Simulation summary

crystal & system & method & remark & result \\
\hline
bare TiN(100) surface & reaction ZrCp(NMe2)3 → C11H22N3Zr* + H* (by C-H scission, with the H going to the surface's N; ZrCp(NMe2)3 = (cyclopentadienyl)tris(dimethylamido)zirconium), 1.16 nm² cell, gas at 10 Pa & transition-state theory on r2SCAN+rVV10 & this method missed its lab check on sticking probabilities; crowded by its periodic images; the product can fall back, so it assumes a further step that takes 1 s; with estimated vibrations & log10 of the site-normalized net reaction rate in s⁻¹ at 150 °C, with competing channels neglected -10.7; log10 of the site-normalized net reaction rate in s⁻¹ at 250 °C, with competing channels neglected -8.4; log10 of the site-normalized net reaction rate in s⁻¹ at 350 °C, with competing channels neglected -7.5; log10 of the site-normalized net reaction rate in s⁻¹ at 450 °C, with competing channels neglected -8.8 \\
amorphous HfO2 with 6.7 OH per nm² & reaction C3H7O* + H2O → iPrOH + OH* at a full inhibitor layer of isopropanol (bound by iPrOH + OH* → C3H7O* + H2O; 5.0 per nm²), 1.19 nm² cell, gas at 10 Pa & transition-state theory on r2SCAN+rVV10 & this method missed its lab check on layers' densities and losses; an unconfirmed saddle; one patch of a glass that a learned potential made; other bonds change too; the loss may only thin the layer; the product isn't quite the equation's; the top comes before the co-reactant splits; with estimated vibrations & log10 of the site-normalized net reaction rate in s⁻¹ at 150 °C, with competing channels neglected 2.2; log10 of the site-normalized net reaction rate in s⁻¹ at 250 °C, with competing channels neglected 2.3; log10 of the site-normalized net reaction rate in s⁻¹ at 350 °C, with competing channels neglected 2.5; log10 of the site-normalized net reaction rate in s⁻¹ at 450 °C, with competing channels neglected 2.7 \\
bare (0001) face of cobalt & reaction C5H14NSi* → CH3* + C4H11NSi* at a full inhibitor layer of (dimethylamino)trimethylsilane (bound by SiMe3(NMe2) → SiC5H14N* + ½ H2; 2.0 per nm²), 1.47 nm² cell & transition-state theory on rev-vdW-DF2//r2SCAN+rVV10 & r2SCAN+rVV10 missed its lab check on layers' densities and losses; faster ways of decomposing weren't searched; the product can fall back, so it assumes a further step that takes 1 s; the products may lie far above their lowest places; with estimated vibrations & log10 of the site-normalized net reaction rate in s⁻¹ at 150 °C, with competing channels neglected -1.5; log10 of the site-normalized net reaction rate in s⁻¹ at 250 °C, with competing channels neglected -1.4; log10 of the site-normalized net reaction rate in s⁻¹ at 350 °C, with competing channels neglected -1.3; log10 of the site-normalized net reaction rate in s⁻¹ at 450 °C, with competing channels neglected -1.3 \\
amorphous Si$_3$N$_4$ with surface densities of 4.3 NH$_2$ and 4.3 NH per nm² & reaction [C5H7O2]* + Ru(PhEt)(Et-chd) → [C5H7O2]Ru(PhEt)* + Et-chd (Ru(PhEt)(Et-chd) = (1-ethyl-1,4-cyclohexadiene)(ethylbenzene)ruthenium) at a full inhibitor layer of acetylacetone (enol) (bound by Hacac + NH2* → C5H7O2* + NH3; 3.4 per nm²), 1.16 nm² cell, gas at 10 Pa & transition-state theory on rev-vdW-DF2//r2SCAN+rVV10 & not checked against measurements; crowded by its periodic images; from a constrained structure, not a true saddle; its edge-sharing tetrahedra may be unusually reactive; one patch of a glass that a learned potential made; the products lie above the transition state; the slab has a lower form; with estimated vibrations & log10 of the site-normalized net reaction rate in s⁻¹ at 150 °C, with competing channels neglected -22.2; log10 of the site-normalized net reaction rate in s⁻¹ at 250 °C, with competing channels neglected -17.1; log10 of the site-normalized net reaction rate in s⁻¹ at 350 °C, with competing channels neglected -13.7 \\
clean C54-TiSi$_2$(001) & reaction C5H7O2* + H2O → Hacac + OH* at a full inhibitor layer of acetylacetone (enol) (bound by Hacac → C5H7O2* + H*; 2.6 per nm²), 1.57 nm² cell, gas at 10 Pa & transition-state theory on optB88-vdW//r2SCAN+rVV10 & r2SCAN+rVV10 missed its lab check on layers' densities and losses; a structure isn't fully relaxed; includes a rearrangement of the surface; the slab has a lower form & log10 of the site-normalized net reaction rate in s⁻¹ at 150 °C, with competing channels neglected -11.3; log10 of the site-normalized net reaction rate in s⁻¹ at 250 °C, with competing channels neglected -7.9; log10 of the site-normalized net reaction rate in s⁻¹ at 350 °C, with competing channels neglected -5.6; log10 of the site-normalized net reaction rate in s⁻¹ at 450 °C, with competing channels neglected -3.9 \\
Mo(110)-(2×1)-O (0.5 ML, threefold hollow sites) & reaction [C4H9S]* + HfCl4 → Cl* + [C4H9S]HfCl3* at a full inhibitor layer of butanethiol (bound by BuSH → C4H9S* + ½ H2; 5.0 per nm²), less one molecule per cell,, 1.82 nm² cell, gas at 10 Pa & transition-state theory on optB88-vdW//r2SCAN+rVV10 & not checked against measurements; from a constrained structure, not a true saddle; the product can fall back, so it assumes a further step that takes 1 s; the reference layer relaxed to a lower form; the top may be a constrained point on the way into the layer; with estimated vibrations & log10 of the site-normalized net reaction rate in s⁻¹ at 150 °C, with competing channels neglected 1.6; log10 of the site-normalized net reaction rate in s⁻¹ at 250 °C, with competing channels neglected -0.6; log10 of the site-normalized net reaction rate in s⁻¹ at 350 °C, with competing channels neglected -2.7 \\
bare W(110) & reaction [C6H6N]* + HfCp2Cl2 → Cl* + [C6H6N]Hf(C5H5)2Cl* (HfCp2Cl2 = dichlorobis(cyclopentadienyl)hafnium) at a full inhibitor layer of aniline (bound by aniline → C6H6N* + ½ H2; 2.7 per nm²), 1.48 nm² cell, gas at 10 Pa & transition-state theory on rev-vdW-DF2//r2SCAN+rVV10 & not checked against measurements; an unconfirmed saddle; the product can fall back, so it assumes a further step that takes 1 s; with estimated vibrations & log10 of the site-normalized net reaction rate in s⁻¹ at 150 °C, with competing channels neglected -9.0; log10 of the site-normalized net reaction rate in s⁻¹ at 250 °C, with competing channels neglected -8.0; log10 of the site-normalized net reaction rate in s⁻¹ at 350 °C, with competing channels neglected -8.9 \\
AlN(0001), with NH2 on three in four of the top Al atoms and NH3 on the rest, carrying the product of Mo(cht)(CO)3 → Mo(cht)(CO)2* + CO & reaction Mo(cht)(CO)2* + H2 → Mo(cht)(CO)2(H2) (which leaves the surface), 1.00 nm² cell, gas at 10 Pa & transition-state theory on HSE06-D3(BJ)//r2SCAN+rVV10 & not checked against measurements; a higher saddle may lie on the way; an unconfirmed saddle; the polar slab has an unscreened field & log10 of the site-normalized net reaction rate in s⁻¹ at 150 °C, with competing channels neglected -3.6; log10 of the site-normalized net reaction rate in s⁻¹ at 250 °C, with competing channels neglected -2.1; log10 of the site-normalized net reaction rate in s⁻¹ at 350 °C, with competing channels neglected -1.1; log10 of the site-normalized net reaction rate in s⁻¹ at 450 °C, with competing channels neglected -0.4 \\
methyl-functionalized amorphous SiO$_2$ (model of SiOCH) with 2.8 Si-CH$_3$/nm² and 1.4 OH/nm² & reaction O-H* + Si(nBu)(OH)3 → O-Si(nBu)(OH)2* + H2O (Si(nBu)(OH)3 = butyltrihydroxysilane), 1.45 nm² cell, gas at 10 Pa & transition-state theory on rev-vdW-DF2//r2SCAN+rVV10 & this method missed its lab check on sticking probabilities; one patch of a glass that a learned potential made; the slab may have a lower form & log10 of the site-normalized net reaction rate in s⁻¹ at 150 °C, with competing channels neglected -8.3; log10 of the site-normalized net reaction rate in s⁻¹ at 250 °C, with competing channels neglected -7.5; log10 of the site-normalized net reaction rate in s⁻¹ at 350 °C, with competing channels neglected -6.9; log10 of the site-normalized net reaction rate in s⁻¹ at 450 °C, with competing channels neglected -6.5 \\
bare (0001) face of ruthenium & reaction C6H15O3Si* → C6H14O3Si + H* at a full inhibitor layer of trimethoxy(propyl)silane (bound by Si(nPr)(OMe)3 → SiC6H15O3* + ½ H2; 1.9 per nm²), 1.57 nm² cell & transition-state theory on optB88-vdW//r2SCAN+rVV10 & r2SCAN+rVV10 missed its lab check on layers' densities and losses; faster ways of decomposing weren't searched; the loss may only thin the layer & log10 of the site-normalized net reaction rate in s⁻¹ at 150 °C, with competing channels neglected -0.5; log10 of the site-normalized net reaction rate in s⁻¹ at 250 °C, with competing channels neglected 3.7; log10 of the site-normalized net reaction rate in s⁻¹ at 350 °C, with competing channels neglected 6.5; log10 of the site-normalized net reaction rate in s⁻¹ at 450 °C, with competing channels neglected 8.4 \\
a-Al$_2$O$_3$ (7.2 OH/nm²) & reaction C4H7O2* + H2 → nPrCOOH + H* at a full inhibitor layer of butanoic acid (bound by nPrCOOH + OH* → C4H7O2* + H2O; 4.5 per nm²), 1.11 nm² cell, gas at 10 Pa & transition-state theory on HSE06-D3(BJ)//r2SCAN+rVV10 & r2SCAN+rVV10 missed its lab check on layers' densities and losses; a higher saddle may lie on the way; one patch of a glass that a learned potential made; the loss may only thin the layer; the reference surface relaxed to a lower form; the slab has a lower form & log10 of the site-normalized net reaction rate in s⁻¹ at 150 °C, with competing channels neglected -18.8; log10 of the site-normalized net reaction rate in s⁻¹ at 250 °C, with competing channels neglected -14.7; log10 of the site-normalized net reaction rate in s⁻¹ at 350 °C, with competing channels neglected -11.9; log10 of the site-normalized net reaction rate in s⁻¹ at 450 °C, with competing channels neglected -9.8 \\
bare CoSi2(111), ending in a Si-Co-Si trilayer & reaction MoCl5 → MoCl4* + Cl* at a full inhibitor layer of butanethiol (bound by BuSH → C4H9S* + H*; 3.6 per nm²), 1.10 nm² cell, gas at 10 Pa & transition-state theory on r2SCAN+rVV10 & not checked against measurements; a product has no bond to the surface, and might desorb; each molecule is taken to wait as the bound ion; from a constrained structure, not a true saddle; the adsorbed precursor is ionized, so this holds only at about one per cell; the product can fall back, so it assumes a further step that takes 1 s; with estimated vibrations & log10 of the site-normalized net reaction rate in s⁻¹ at 250 °C, with competing channels neglected -2.3; log10 of the site-normalized net reaction rate in s⁻¹ at 400 °C, with competing channels neglected -2.7; log10 of the site-normalized net reaction rate in s⁻¹ at 550 °C, with competing channels neglected -4.6 \\
hydroxylated rutile SnO$_2$(110) surface, terminal OH density 4.7 nm⁻² and bridging OH density 4.7 nm⁻² & reaction O-H* + Ru(EtCp)2 → O-Ru(EtCp)* + EtCpH (Ru(EtCp)2 = bis(ethylcyclopentadienyl)ruthenium) at a full inhibitor layer of (dimethylamino)trimethylsilane (bound by SiMe3(NMe2) + H* → SiC3H9* + C2H7N; 2.3 per nm²), 1.29 nm² cell, gas at 10 Pa & transition-state theory on HSE06-D3(BJ)//r2SCAN+rVV10 & not checked against measurements; from a constrained structure, not a true saddle; its electronic state is in doubt; sensitive to the slab's thickness; the final products' energy is unknown; with estimated vibrations & log10 of the site-normalized net reaction rate in s⁻¹ at 150 °C, with competing channels neglected -71.0; log10 of the site-normalized net reaction rate in s⁻¹ at 250 °C, with competing channels neglected -57.4; log10 of the site-normalized net reaction rate in s⁻¹ at 350 °C, with competing channels neglected -48.2 \\
native W oxide modelled as amorphous WO$_3$ at an OH density of 4.1 nm⁻², after the reaction O-H* + MoOF$_4$ → O-MoOF$_3$* + HF & reaction MoOF3* + H2 → MoHF3(OH)*, 1.46 nm² cell, gas at 10 Pa & transition-state theory on HSE06-D3(BJ)//r2SCAN+rVV10 & not checked against measurements; from a constrained structure, not a true saddle; one patch of a glass that a learned potential made; the precursor's own reaction is doubtful; the product can fall back, so it assumes a further step that takes 1 s; with estimated vibrations & log10 of the site-normalized net reaction rate in s⁻¹ at 150 °C, with competing channels neglected -23.5; log10 of the site-normalized net reaction rate in s⁻¹ at 250 °C, with competing channels neglected -20.8; log10 of the site-normalized net reaction rate in s⁻¹ at 350 °C, with competing channels neglected -19.3; log10 of the site-normalized net reaction rate in s⁻¹ at 450 °C, with competing channels neglected -18.3 \\
bare (111) face of copper & reaction Ir(MeCp)(chd) → Ir(chd)* + MeCp* (Ir(MeCp)(chd) = (1,3-cyclohexadiene)(methylcyclopentadienyl)iridium) at a full inhibitor layer of aniline (bound by aniline → C6H6N* + ½ H2; 5.4 per nm²), 1.48 nm² cell, gas at 10 Pa & transition-state theory on optB88-vdW//r2SCAN+rVV10 & not checked against measurements; a surface atom is drawn up, over an unknown barrier; from a constrained structure, not a true saddle; the final products' energy is unknown; with estimated vibrations & log10 of the site-normalized net reaction rate in s⁻¹ at 150 °C, with competing channels neglected -32.4; log10 of the site-normalized net reaction rate in s⁻¹ at 250 °C, with competing channels neglected -26.4; log10 of the site-normalized net reaction rate in s⁻¹ at 350 °C, with competing channels neglected -22.2 \\
silicon (100)-(2×1) surface in which every dimer carries one OH group and one hydrogen atom (OH always on the same side of the row) & reaction Ru(tmm)(CO)3 → Ru(tmm)(CO)2* + CO (Ru(tmm)(CO)3 = tricarbonyl(trimethylenemethane)ruthenium) at a full inhibitor layer of (dimethylamino)trimethylsilane (bound by SiMe3(NMe2) + H* → SiC3H9* + C2H7N; 3.4 per nm²), less one molecule per cell,, 1.18 nm² cell, gas at 10 Pa & transition-state theory on r2SCAN+rVV10 & not checked against measurements; from a constrained structure, not a true saddle; with estimated vibrations & log10 of the site-normalized net reaction rate in s⁻¹ at 150 °C, with competing channels neglected -16.1; log10 of the site-normalized net reaction rate in s⁻¹ at 250 °C, with competing channels neglected -13.1; log10 of the site-normalized net reaction rate in s⁻¹ at 350 °C, with competing channels neglected -11.0 \\
wurtzite CoO(0001) with 5.7 bridging OH per nm² (a model of cobalt's native oxide) & reaction O-H* + HfCp(NMe2)3 → O-Hf(C5H5)(NMe2)2* + HNMe2 (HfCp(NMe2)3 = (cyclopentadienyl)tris(dimethylamido)hafnium), 1.40 nm² cell, gas at 10 Pa & transition-state theory on HSE06-D3(BJ)//r2SCAN+rVV10 & r2SCAN+rVV10 missed its lab check on sticking probabilities; an upper limit; includes a rearrangement of the surface; no saddle was found & log10 of the site-normalized net reaction rate in s⁻¹ at 150 °C, with competing channels neglected 4.1; log10 of the site-normalized net reaction rate in s⁻¹ at 250 °C, with competing channels neglected 4.1; log10 of the site-normalized net reaction rate in s⁻¹ at 350 °C, with competing channels neglected 4.0; log10 of the site-normalized net reaction rate in s⁻¹ at 450 °C, with competing channels neglected 4.0 \\
a-TiO$_2$ (4.1 OH/nm²) & reaction HfCl4 → HfCl4* (between the inhibitors) at a full inhibitor layer of trimethoxy(propyl)silane (bound by Si(nPr)(OMe)3 + H* → SiC5H13O2* + CH4O; 2.0 per nm²), 1.46 nm² cell, gas at 10 Pa & transition-state theory on r2SCAN+rVV10 & not checked against measurements; from a constrained structure, not a true saddle; one patch of a glass that a learned potential made; the product can fall back, so it assumes a further step that takes 1 s; the top may be a constrained point on the way into the layer; with estimated vibrations & log10 of the site-normalized net reaction rate in s⁻¹ at 250 °C, with competing channels neglected 3.5; log10 of the site-normalized net reaction rate in s⁻¹ at 350 °C, with competing channels neglected 2.0 \\
bare TaN(100) (cubic, distorted) & reaction Mo(PhEt)2 → C16H19Mo* + H* (by C-H scission, with the H going to the surface's N; Mo(PhEt)2 = bis(ethylbenzene)molybdenum), 1.54 nm² cell, gas at 10 Pa & transition-state theory on rev-vdW-DF2//r2SCAN+rVV10 & this method missed its lab check on sticking probabilities; a higher saddle may lie on the way; a structure isn't fully relaxed; its electronic state is in doubt; the adsorbed molecule has a nearly broken bond; the ideal slab's distortion is peculiar to this cell; the product can fall back, so it assumes a further step that takes 1 s; with estimated vibrations & log10 of the site-normalized net reaction rate in s⁻¹ at 150 °C, with competing channels neglected -0.7; log10 of the site-normalized net reaction rate in s⁻¹ at 250 °C, with competing channels neglected -3.4; log10 of the site-normalized net reaction rate in s⁻¹ at 350 °C, with competing channels neglected -5.2; log10 of the site-normalized net reaction rate in s⁻¹ at 450 °C, with competing channels neglected -6.4 \\
native oxide of molybdenum, modeled as amorphous MoO$_3$ with 4.1 OH per nm² & reaction [C4H9S]* + Ru(tmm)(CO)3 → [C4H9S]Ru(tmm)(CO)2* + CO (Ru(tmm)(CO)3 = tricarbonyl(trimethylenemethane)ruthenium) at a full inhibitor layer of butanethiol (bound by BuSH + OH* → C4H9S* + H2O; 4.1 per nm²), less one molecule per cell,, 1.46 nm² cell, gas at 10 Pa & transition-state theory on r2SCAN+rVV10 & not checked against measurements; from a constrained structure, not a true saddle; one patch of a glass that a learned potential made; with estimated vibrations & log10 of the site-normalized net reaction rate in s⁻¹ at 150 °C, with competing channels neglected -15.3; log10 of the site-normalized net reaction rate in s⁻¹ at 250 °C, with competing channels neglected -12.5; log10 of the site-normalized net reaction rate in s⁻¹ at 350 °C, with competing channels neglected -10.6 \\
disordered RuO$_2$ layer on Ru(0001), with 3.8 OH per nm² (a model of ruthenium's native oxide) & reaction Hf(NMe2)4 → C8H23HfN4* + H* (by C-H scission; Hf(NMe2)4 = tetrakis(dimethylamido)hafnium) at a full inhibitor layer of butanethiol (bound by BuSH + OH* → C4H9S* + H2O; 3.8 per nm²), less one molecule per cell,, 1.57 nm² cell, gas at 10 Pa & transition-state theory on rev-vdW-DF2//r2SCAN+rVV10 & not checked against measurements; an unconfirmed saddle; its electronic state is in doubt; one patch of a glass that a learned potential made; the product can fall back, so it assumes a further step that takes 1 s; the reference layer relaxed to a lower form; with estimated vibrations & log10 of the site-normalized net reaction rate in s⁻¹ at 150 °C, with competing channels neglected -17.3; log10 of the site-normalized net reaction rate in s⁻¹ at 250 °C, with competing channels neglected -17.5; log10 of the site-normalized net reaction rate in s⁻¹ at 350 °C, with competing channels neglected -17.7 \\
bare W$_2$N(001) isostructural with tetragonal β-Mo$_2$N & reaction HfCl4 → HfCl3* + Cl* at a full inhibitor layer of (dimethylamino)trimethylsilane (bound by SiMe3(NMe2) → SiC5H14N* + ½ H2; 2.0 per nm²), less one molecule per cell,, 1.46 nm² cell, gas at 10 Pa & transition-state theory on r2SCAN+rVV10 & not checked against measurements; its electronic state is in doubt; the product can fall back, so it assumes a further step that takes 1 s; the slab has a lower form; with estimated vibrations & log10 of the site-normalized net reaction rate in s⁻¹ at 150 °C, with competing channels neglected -2.9; log10 of the site-normalized net reaction rate in s⁻¹ at 250 °C, with competing channels neglected -2.2; log10 of the site-normalized net reaction rate in s⁻¹ at 350 °C, with competing channels neglected -1.7 \\
hydrogen-passivated Si$_{0.5}$Ge$_{0.5}$(100)-(2×1) surface with a single H on every dimer atom & reaction Si-H* + RuO4 → Si-(RuO4·H)*, 1.22 nm² cell, gas at 10 Pa & transition-state theory on rev-vdW-DF2//r2SCAN+rVV10 & this method missed its lab check on sticking probabilities; a lower, reacted state exists; one random arrangement of the alloy & log10 of the site-normalized net reaction rate in s⁻¹ at 150 °C, with competing channels neglected 4.2; log10 of the site-normalized net reaction rate in s⁻¹ at 250 °C, with competing channels neglected 3.9; log10 of the site-normalized net reaction rate in s⁻¹ at 350 °C, with competing channels neglected 3.7; log10 of the site-normalized net reaction rate in s⁻¹ at 450 °C, with competing channels neglected 3.4 \\